Calculated properties

LiTlCdBr4 in P21/m was studied in r2SCAN+rVV10, where its zz component of the Li electric-field-gradient tensor in its principal axis system equals -0.017 ×10²¹ V/m², its Li-site field-gradient asymmetry parameter equals 0.81, its modulus of the lithium nuclear quadrupole coupling e²Qq/h equals 0.016 MHz, its highest nuclear quadrupole resonance frequency of lithium equals 0.009 MHz, its zz component of the Tl electric-field-gradient tensor in its principal axis system equals -6.02 ×10²¹ V/m² and its Tl-site field-gradient asymmetry parameter equals 0.08.
Within r2SCAN, K3Sb7O9S3 in P63 is found to have a zz component of the K electric-field-gradient tensor in its principal axis system of 3.67 ×10²¹ V/m², a K-site field-gradient asymmetry parameter of 0.49, a modulus of the potassium nuclear quadrupole coupling e²Qq/h of 5.35 MHz, a highest nuclear quadrupole resonance frequency of potassium of 2.78 MHz, a zz component of the S electric-field-gradient tensor in its principal axis system of 12.3 ×10²¹ V/m² and a S-site field-gradient asymmetry parameter of 0.19.
Within r2SCAN+rVV10, NH4VO3 in Pbcm, orthorhombic is found to have a zz component of the N electric-field-gradient tensor in its principal axis system of 0.85 ×10²¹ V/m², a N-site field-gradient asymmetry parameter of 0.76, a modulus of the nitrogen nuclear quadrupole coupling e²Qq/h of 0.418 MHz, a highest nuclear quadrupole resonance frequency of nitrogen of 0.393 MHz, a zz component of the V electric-field-gradient tensor in its principal axis system of -2.84 ×10²¹ V/m² and a V-site field-gradient asymmetry parameter of 0.69.
C17H11AuClN5Pt in Cmc21 was studied in r2SCAN+rVV10, where its zz component of the Cl electric-field-gradient tensor in its principal axis system equals 18.1 ×10²¹ V/m², its Cl-site field-gradient asymmetry parameter equals 0.14, its modulus of the chlorine nuclear quadrupole coupling e²Qq/h equals 35.8 MHz and its highest nuclear quadrupole resonance frequency of chlorine equals 17.9 MHz.